Computed values

cubic PdAu₂Sn (No. 225); DFT-PBEsol; density of states within about 0.2 eV of the Fermi energy 0.457 states/eV per atom; mean magnitude of the group velocity on the Fermi surface 7.695 10⁵ m/s
PtPd4 (R-3m), -1% uniaxial strain along [0001]; DFT-PBEsol; density of states within about 0.2 eV of the Fermi energy 1.986 states/eV per atom; energy difference ΔE with respect to the unstrained lattice 0.977 meV/atom; longitudinal stress in uniaxial tension (+) or compression (−) -2.194 GPa
monoclinic Ag₂NiSn (No. 6), +3.6% (001) biaxial strain, out-of-plane dimension fixed; DFT-PBEsol; density of states within about 0.2 eV of the Fermi energy 0.421 states/eV per atom; energy difference ΔE with respect to the unstrained lattice 29.55 meV/atom; mean in-plane stress (negative in compression) 7.107 GPa
hexagonal Ni₆Si₂Ge (No. 174), at 5 GPa; DFT (LDA); density of states within about 0.2 eV of the Fermi energy 0.312 states/eV per atom